{"compound": "CuInAl", "system": "(110) film, about 9 Å thick", "method": "r2SCAN+D3(BJ)", "remark": "doubtful", "N(E) within ~0.2 eV of EF [states/eV per atom]": 0.481}
{"compound": "Al2Cu", "space_group": "P2/m", "method": "DFT-PBEsol", "minimum distance between any two atoms [Å]": 2.587}
{"compound": "ordered Si0.5Ge0.2Sn0.3", "space_group": "R3m, #160", "method": "GFN1-xTB (tight binding)", "bulk modulus K [GPa]": 68}
{"compound": "ordered Hf0.5Zr0.5O2", "space_group": "Pban, #50", "system": "Bi_Zr center, on 1 of 4 sublattice sites", "method": "MACE-MPA-0 (machine-learned potential)", "substitution energy E_sub [eV]": 7.43}
{"compound": "manganese nickel germanide MnNi2Ge2", "space_group": "Cmcm, #63", "system": "(001) surface, thickness t = 9.6 Å", "method": "DFT-PBE", "remark": "doubtful", "electron work function [eV]": 4.47}
{"compound": "rock-salt indium mononitride (110) surface", "space_group": "Fm-3m, #225", "system": "thickness t = 6.6 Å", "method": "DFT-PBEsol", "mean distance to the closest neighbouring atom [Å]": 2.214, "extent of the slab's atomic coordinates along the surface normal [Å]": 4.825, "minimum distance between any two atoms [Å]": 2.184}
{"compound": "cerium lanthanum oxide Ce2LaO3", "space_group": "P-3m1, #164", "system": "neutral V_Ce center, periodic cell with 24 atoms", "method": "DFT-PBEsol", "N(E) within ~0.4 eV of EF [states/eV per atom]": 1.353, "spin polarisation near the Fermi level [%]": 12.49, "net spin magnetisation per cell [μ_B]": 1.338, "highest spin magnetic moment among all atomic sites [μ_B]": 0.297}
{"compound": "HfZrP2ICl", "system": "sheet", "method": "DFT-PBEsol", "alloy formation energy referenced to the corresponding HfZrP2Cl2 and HfZrP2I2 sheets [meV atom⁻¹]": 1.329}
{"compound": "MgZnSe2", "space_group": "R3m", "system": "(11-20) surface, 4.1 Å film", "method": "PBEsol+D3", "EA [eV]": 3.13}
{"compound": "MoS2", "system": "neutral Mo vacancy in a sheet, under -2.4% of biaxial strain in its plane, 36-atom cell", "method": "hybrid DFT (HSE06)", "computed largest Eg near the Fermi energy [eV]": 1.018, "computed E_LUMO − E_HOMO [eV]": 0.635}
{"compound": "SnSSe", "space_group": "P3m1", "method": "PBE+D3(BJ)", "volume [Å³/atom]": 24.1}
{"compound": "ordered CoGe0.25Si0.75", "space_group": "Pm, #6", "method": "DFT (r2SCAN)", "N(E) within ~0.4 eV of EF [states/eV per atom]": 0.305, "spin polarisation near the Fermi level [%]": -9.64, "highest spin magnetic moment among all atomic sites [μ_B]": 0.568}
{"compound": "magnesium cadmium oxide Mg2CdO3", "space_group": "Immm, #71", "system": "(010) surface, thickness t = 8.9 Å", "method": "LDA (VWN)", "computed smallest direct gap [eV]": 1.833}
{"compound": "ZnGeN2 (zinc germanium dinitride)", "space_group": "R3m, #160", "method": "DFT-PBE", "isotropic shear modulus μ (Hill approximation) [GPa]": 74.43, "Young's modulus (Voigt–Reuss–Hill average) [GPa]": 190.7, "elastic modulus C11 [GPa]": 262.6, "elastic modulus C12 [GPa]": 106.7, "elastic modulus C13 [GPa]": 70.24}
{"compound": "ordered Hf0.5Ti0.5SnS4", "space_group": "P1, #1", "method": "optB88-vdW", "N(E) within ~0.4 eV of EF [states/eV per atom]": 0.155}
{"compound": "ordered HfS0.5SeTe0.5", "space_group": "P3m1, #156", "system": "I_Te center, on 1 of 4 sublattice sites", "method": "PBE+D3(BJ)", "remark": "doubtful", "N(E) within ~0.4 eV of EF [states/eV per atom]": 0.221}